Simulation summary

rhombohedral Al₄C₃ (R3̄m), strained +2.4% in shear between [11̄00] and [112̄0]; HSE06 hybrid DFT; mean distance to the nearest neighbour: 1.955 Å; shortest distance from Al to its first shell of neighbours: 1.913 Å; longest distance from Al to its first shell of neighbours: 2.192 Å
B19 AuTi, uniaxial [010] strain of +1.5%, laterally clamped; r2SCAN meta-GGA; mean distance to the nearest neighbour: 2.841 Å; shortest distance from Au to its first shell of neighbours: 2.841 Å; longest distance from Au to its first shell of neighbours: 3.028 Å
Mo₅Ta₂ (C2/m), lattice fixed to that of V₂Mo₅; r2SCAN meta-GGA; mean distance to the nearest neighbour: 2.663 Å; mean distance from the Ta site to its 8 nearest neighbours: 2.702 Å
InTi₂N (R3m), under biaxial strain of -4.5% in the (112̄0) plane, other dimensions fixed; r2SCAN meta-GGA; mean distance to the nearest neighbour: 2.229 Å; shortest distance from In to its first shell of neighbours: 2.842 Å; longest distance from In to its first shell of neighbours: 3.064 Å
C12H10Cl2ZnN2O4 (P-1), on the lattice of C12H10Cl2HgN2O4; r2SCAN+D3(BJ); mean distance to the nearest neighbour: 1.253 Å; mean distance from the Zn site to its 6 nearest neighbours: 2.408 Å
La2Te2S (R-3m), +3% biaxial strain in the (0001) plane, other dimensions held; HSE06+D3; mean distance to the nearest neighbour: 3.114 Å; shortest distance from La to its first shell of neighbours: 3.100 Å; longest distance from La to its first shell of neighbours: 3.167 Å
PbRbGeO₃F (P6̄m2), lattice fixed to that of CsPbGeO₃F; HSE06 hybrid DFT; mean distance to the nearest neighbour: 2.086 Å; mean distance from the Rb site to its 6 nearest neighbours: 3.006 Å
Sc₂TlRbSe₄ (P6̄m2), lattice fixed to that of RbTlSc₂S₄; HSE06 hybrid DFT; mean distance to the nearest neighbour: 2.788 Å; mean distance from the Se site to its 3 nearest neighbours: 2.662 Å
Al₄NiCaGe₂ (R3̄m), lattice fixed to that of CaAuAl₄Ge₂; r2SCAN meta-GGA; mean distance to the nearest neighbour: 2.580 Å; mean distance from the Ni site to its 8 nearest neighbours: 2.498 Å
MnCu₂SiS₃Se (Cm), lattice fixed to that of Cu₂CdSiS₃Se; r2SCAN meta-GGA; mean distance to the nearest neighbour: 2.258 Å; mean distance from the Mn site to its 4 nearest neighbours: 2.502 Å
Mo4S3 (R-3m), on the lattice of Bi4S3; r2SCAN+rVV10; mean distance to the nearest neighbour: 2.436 Å; mean distance from the Mo site to its first shell of neighbours: 2.509 Å
Ni₄PdCoPt₂Si₄ (Amm2), under biaxial strain of +1% in the (001) plane, other dimensions fixed; r2SCAN meta-GGA; mean distance to the nearest neighbour: 2.299 Å; shortest distance from Pt to its first shell of neighbours: 2.343 Å; longest distance from Pt to its first shell of neighbours: 3.002 Å
karrooite (Ti₂MgO₅) (Cmcm), strained +5.4% in shear between [010] and [100]; r2SCAN meta-GGA; mean distance to the nearest neighbour: 1.889 Å; shortest distance from O to its first shell of neighbours: 1.812 Å; longest distance from O to its first shell of neighbours: 2.193 Å
Bi₃Al₃Pd (I4mm), lattice fixed to that of PdIn₃Bi₃; r2SCAN meta-GGA (remark: doubtful: a control may not isolate what it is meant to, or may not be quite as described); mean distance to the nearest neighbour: 2.890 Å; mean distance from the Al site to its first shell of neighbours: 2.928 Å
InAg₃ (I4/mmm), uniaxial [001] strain of +1.6%, laterally clamped; r2SCAN meta-GGA; mean distance to the nearest neighbour: 2.977 Å; shortest distance from In to its first shell of neighbours: 2.977 Å; longest distance from In to its first shell of neighbours: 2.978 Å
Pt₃PdCo₄ (Cm), strained +2.25% in shear between [100] and [010]; DFT (PBEsol); mean distance to the nearest neighbour: 2.466 Å; shortest distance from Pt to its first shell of neighbours: 2.575 Å; longest distance from Pt to its first shell of neighbours: 2.892 Å
ZnMgPbSe₃ (P3m1), lattice fixed to that of PbCdZnSe₃; HSE06 hybrid DFT; mean distance to the nearest neighbour: 2.632 Å; mean distance from the Mg site to its 4 nearest neighbours: 2.592 Å
Ni₂PdMn₃Fe₆ (P4/mmm), lattice fixed to that of Fe₆Pt₃PdNi₂; DFT (PBEsol); mean distance to the nearest neighbour: 2.570 Å; mean distance from the Mn site to its 12 nearest neighbours: 2.630 Å
joséite-B (Bi₄Te₂S), lattice fixed to that of Sb₄Te₂S; r2SCAN+D3(BJ); mean distance to the nearest neighbour: 2.977 Å; mean distance from the Bi site to its first shell of neighbours: 2.981 Å
ZnHg₂CdTe₄ (I4̄), under biaxial strain of +1.6% in the (001) plane, other dimensions fixed; HSE06 hybrid DFT; mean distance to the nearest neighbour: 2.765 Å; shortest distance from Cd to its first shell of neighbours: 2.864 Å; longest distance from Cd to its first shell of neighbours: 2.864 Å
VZrHfSe₆ (R3), lattice fixed to that of HfZrTaSe₆; r2SCAN+D3(BJ); mean distance to the nearest neighbour: 2.580 Å; mean distance from the V site to its 6 nearest neighbours: 2.557 Å
Zn₂Rh₃Sb (P3̄m1), uniaxial [112̄0] strain of -2.4%, laterally clamped; r2SCAN meta-GGA; mean distance to the nearest neighbour: 2.578 Å; shortest distance from Sb to its first shell of neighbours: 2.612 Å; longest distance from Sb to its first shell of neighbours: 2.665 Å
BN (Fmm2), +4.5% shear strain between [100] and [010]; r2SCAN+rVV10; mean distance to the nearest neighbour: 1.444 Å; shortest distance from B to its first shell of neighbours: 1.444 Å; longest distance from B to its first shell of neighbours: 1.445 Å
BiSc₃N₂ (P6₃/mmc), lattice fixed to that of Sc₃InN₂; r2SCAN meta-GGA; mean distance to the nearest neighbour: 2.364 Å; mean distance from the Bi site to its 12 nearest neighbours: 3.202 Å
SnAsSe₂ (P2₁/m), lattice fixed to that of SnSbSe₂; DFT (PBEsol); mean distance to the nearest neighbour: 2.548 Å; mean distance from the As site to its 8 nearest neighbours: 3.078 Å
VCr₃MgSe₈ (R3m), lattice fixed to that of MgCr₃VS₈; r2SCAN meta-GGA; mean distance to the nearest neighbour: 2.390 Å; mean distance from the Se site to its first shell of neighbours: 2.444 Å
Ba2IrNiZn6 (R-3m), +2% uniaxial strain along [1-100], other dimensions held; r2SCAN meta-GGA; mean distance to the nearest neighbour: 2.578 Å; shortest distance from Ni to its first shell of neighbours: 2.359 Å; longest distance from Ni to its first shell of neighbours: 2.384 Å
AlNiTi (P6₃/mmc), lattice fixed to that of TiPdAl; DFT (PBEsol); mean distance to the nearest neighbour: 2.583 Å; mean distance from the Ni site to its 11 nearest neighbours: 2.747 Å
Cd₅CaAs₄ (P3̄m1), lattice fixed to that of CaMg₅As₄; r2SCAN meta-GGA; mean distance to the nearest neighbour: 2.729 Å; mean distance from the Cd site to its first shell of neighbours: 2.763 Å
CH₈N₄O₄Te (P1̄), under biaxial strain of +2% in the (100) plane, other dimensions fixed; r2SCAN+D3(BJ); mean distance to the nearest neighbour: 1.242 Å; shortest distance from N to its first shell of neighbours: 1.010 Å; longest distance from N to its first shell of neighbours: 1.070 Å
PtNiNb (Pma2), lattice fixed to that of NbCuNi; r2SCAN meta-GGA; mean distance to the nearest neighbour: 2.449 Å; mean distance from the Pt site to its 6 nearest neighbours: 2.462 Å
SnGeP₄Te₈ (C2/m), lattice fixed to that of SnGeAs₄Te₈; r2SCAN+rVV10; mean distance to the nearest neighbour: 2.765 Å; mean distance from the P site to its 6 nearest neighbours: 2.885 Å